Crystal; Space group; Functional; Optical absorption per unit volume of a small spherical particle in water between 400 and 700 nm [μm²/μm³]; Optical absorption per unit volume of a small spherical particle in water between 700 and 1350 nm [μm²/μm³]
Mn3Cu4Ge2; P-62m, No. 189; DFT (r2SCAN); 18; 4.6
La8AuAl2; C2/m, No. 12; DFT (r2SCAN); 15; 3.9
Sc5Pt6Sn; Immm, No. 71; DFT (r2SCAN); 26; 4.7
LaGaP; C2/m, No. 12; r2SCAN+rVV10; 17; 14
W3Al4Ge2; C2, No. 5; DFT (r2SCAN); 8.9; 4.4
Hf2NiCu3; P4mm; DFT (r2SCAN); 10; 5.4
UAl; Pmma; DFT (r2SCAN); 8.9; 3.1
Zr2Cu; I4/mmm, No. 139; DFT (r2SCAN); 14; 4.5
Rh7Ir2; P-31m, No. 162; DFT (r2SCAN); 6.3; 1.5
YNi4Cu8; I4/mmm, No. 139; DFT (r2SCAN); 16; 5.1
UHfN2; R-3m, No. 166; DFT (r2SCAN); 24; 6.5
YCu10Zn2; Fmmm, No. 69; DFT (r2SCAN); 20; 2.4